Calculations on Cd5SSeTe3 (R3m) (R3m order with 29% unlike pairs) with Stillinger-Weber (force field) yield an energy per atom referenced to the R3m-ordered phase with 14% unlike pairs of 0.041 meV/atom.
With SevenNet-0 (machine-learned potential), we obtain for Mg3Hg4Se7 (R3m) (R3m order with 43% unlike pairs) an energy per atom referenced to the R3m-ordered phase with 14% unlike pairs of 9.921 meV/atom.